DFT results

| Crystal | Symmetry | Method | Result |
|---|---|---|---|
| O4PdSb | #30 | r2SCAN | NN Sb–O separation 1.96 angstrom; NN Pd–O separation 2.02 angstrom |
| FeRh3 | #139 | r2SCAN | principal EFG component Vzz at the Fe site -0.33 ×10²¹ V/m²; asymmetry parameter of the electric field gradient at Fe 0.00 |
| AlPd2Ta | #123 | r2SCAN | Re(ε) at 633 nm -6.7; ε2 at 633 nm 13 |
| Lu2O6W | #19 | r2SCAN shifted to the HSE06 gap | E_onset (direct absorption, α = 1/μm) 5.01 eV; computed absorption threshold measured from the band-gap energy 0.02 eV; E_onset (direct absorption, α = 10/μm) 5.15 eV; direct contribution to the absorption coefficient at 589 nm 0.00 per μm; ideal solar cell efficiency for a 0.5 μm thick absorber with direct absorption only 0.0 % |
| Fe3PtSc2 | #194 | r2SCAN | interband ε2 averaged over 800–2500 nm 48 |
| ILiO6Pt | #163 | r2SCAN | electron effective mass mn* (density of states) 5.6 m_e; effective density of states for electrons at T = 300 K 3.4e+20 per cm³; energy separation between the two lowest conduction bands 0.06 eV; hole effective mass 3.3 m_e; hole density-of-states effective mass 13 m_e; NV (300 K) 1.1e+21 per cm³ |
| Co2PtRb2S4 | #69 | r2SCAN | antiferromagnetic ordering temperature 22 K; TMF 96 K; Curie–Weiss temperature -53 K; magnon bandwidth 61 meV; maximum spin-wave velocity 23 km s⁻¹ |
| Ca2Ni3P4Pt | #115 | r2SCAN | reflectance (λ = 450 nm) 35 %; reflectance (λ = 550 nm) 52 %; reflectance (λ = 633 nm) 58 %; reflectance (λ = 650 nm) 59 % |
| Cu2MgSi2Y | #164 | r2SCAN | average Bader volume of Y 15.4 Å³; average Bader volume of Mg 5.4 Å³; average Bader volume of Cu 16.8 Å³; average Bader volume of Si 22.1 Å³ |
| C5H6Cl2GaN | #2 | r2SCAN+rVV10 | CBM effective mass 6.30 m_e |
| FH5Sr3 | #63 | r2SCAN | energy above the ground-state hull 83 meV atom⁻¹; E_coh 3.17 eV atom⁻¹; ρ_calc 3.37 g/cc |
| Ca2SCl2 | R-3m | HSE06 | computed direct band gap 5.43 eV; computed SOC-corrected band gap 4.83 eV |
| CoDyGa | #62 | r2SCAN | 4p-projected electron count per Ga site in the occupied bands 2.5; occupied Ga 4p band centre relative to EF -2.39 eV |
| Cu2Li2PuSe4 | #12 | r2SCAN | partial DOS of Cu 3d states at EF per eV and Cu atom 0.097; partial DOS of Pu 6d states at EF per eV and Pu atom 0.026; partial DOS of Pu 5f states at EF per eV and Pu atom 2.12; partial DOS of Se 4p states at EF per eV and Se atom 0.098 |
| GaSbSr | #62 | r2SCAN+rVV10 | electronic DOS at the Fermi energy 0.056 per eV per atom |
| FeNa2Ni2O6 | #12 | r2SCAN+U | CBM effective mass 14.00 m_e |